Calculated properties

Crystal & Symmetry & System & Functional & Remark & Result \\
\hline
monoclinic Nb2TaK3O9 & No. 6 & - & HSE & - & a-axis length 4.028 Å; lattice parameter b 3.960 Å; lattice parameter c 12.10 Å \\
(001)-oriented monoclinic VMn2S4 surface & No. 12 & film 10.4 angstroms in thickness & r²SCAN & doubtful & specific surface energy 1.17 J/m2 \\
cubic Cr4WTa & No. 216 & neutral Ta vacancy (V(Ta)), 24-atom cell, μi = μi(pure element) & r2SCAN+rVV10 & - & formation enthalpy 4.17 eV \\
monoclinic strontium tellurate (SrTeO4) & No. 15 & neutral Sr on the Te site (Sr(Te)), 24-atom host supercell & HSE & - & average outward breathing displacement of the defect's nearest neighbours 0.402 Å; maximum host-atom displacement Δr_max 0.832 Å \\